Calculated properties

Q: What does r2SCAN meta-GGA give for an O atom (bonded to 1 In and 3 Zn; 2.93 Å from the defect) at an O vacancy (charge 0; the missing O was bonded to 3 In and 1 Zn; nearest metals In at 1.9 Å, Zn at 2.3 Å, In at 2.4 Å, In at 2.5 Å and Zn at 2.8 Å) in amorphous In-Ga-Zn oxide (In:Ga:Zn = 2:1:3) (remark: not checked against measurements; a learned potential made the glass; it may ionize in a larger cell; with the core hole its sign may differ)?
A: The O 1s XPS binding energy shift (initial-state approximation) referenced to the mean of all O sites in the defect-free film is -0.25 eV and the defect-induced initial-state shift in the O 1s binding energy of the same atom is 0.27 eV.

Task: estimate the r2SCAN meta-GGA result for an O atom (bonded to 2 In and 1 Ga; 3.20 Å from the defect) at an O vacancy (charge +2; the missing O was bonded to 4 In; nearest metals In at 2.3 Å, In at 2.4 Å, In at 2.6 Å, In at 2.7 Å and Ga at 3.3 Å) in amorphous In-Ga-Zn oxide (In:Ga:Zn = 3:2:1) (remark: not checked against measurements; a learned potential made the glass; the structure isn't a minimum in HSE06; without the cell's charged background, about 0.2 eV higher per unit of positive charge; with the core hole its sign may differ).
Answer: O 1s XPS binding energy shift (initial-state approximation) referenced to the mean of all O sites in the defect-free film 0.12 eV and defect-induced initial-state shift in the O 1s binding energy of the same atom 0.00 eV

Q: What does r2SCAN meta-GGA give for an O atom (neighbours Ga at 1.87 Å (which has 4 O), Zn at 2.01 Å (5 O), In at 2.16 Å (5 O); 2.61 Å from the defect) at interstitial H (charge -1; as H on metal; nearest metals Zn at 1.6 Å, Ga at 1.8 Å, In at 2.8 Å, In at 3.1 Å and In at 3.3 Å) in amorphous 2:1:2 indium-gallium-zinc oxide (remark: not checked against measurements; a learned potential made the glass; usually not the lowest form at this charge; without the cell's charged background, about 0.2 eV higher per unit of positive charge; with the core hole its sign may differ)?
A: The O 1s XPS binding energy shift (initial-state approximation) referenced to the mean of all O sites in the defect-free film is -0.75 eV and the defect-induced initial-state shift in the O 1s binding energy of the same atom is -0.88 eV.

Task: estimate the r2SCAN meta-GGA result for an O atom (bonded to 3 In and 1 Ga; 3.12 Å from the defect) at interstitial H (charge +1; as a hydroxyl; nearest metals Ga at 2.2 Å, In at 2.6 Å, In at 3.0 Å, Ga at 3.1 Å and In at 3.2 Å) in amorphous oxide of In and Ga in the atomic ratio 3:1 (remark: not checked against measurements; a learned potential made the glass; without the cell's charged background, about 0.2 eV higher per unit of positive charge; with the core hole its sign may differ).
Answer: O 1s XPS binding energy shift (initial-state approximation) referenced to the mean of all O sites in the defect-free film 0.47 eV and defect-induced initial-state shift in the O 1s binding energy of the same atom 0.48 eV